Calculated properties

When tetragonal CaMgAsH (P4/nmm) is calculated with r²SCAN+rVV10, the cell volume per atom is 18 A^3/atom.

When monoclinic SiPS2 (P2/m) is calculated with r²SCAN+rVV10, the ρ_calc is 2.21 g/cm³ and the atomisation energy per atom is 4.14 eV atom⁻¹.

When orthorhombic AgIBr (Cmce) is calculated with r²SCAN+rVV10, the cell volume per atom is 30 A^3/atom.

When rhombohedral Li2TiCl6 (R-3) is calculated with r²SCAN+rVV10, the net magnetization is 0.0 Bohr magnetons per atom.